Computed values

Formula & Space group & Theory & Remark & Calculated lowest direct bandgap [eV] \\
\hline
NaPr$_{2}$RuO$_{6}$ & P2$_{1}$/c & hybrid DFT (HSE06) & 4f levels left out & 2.87 \\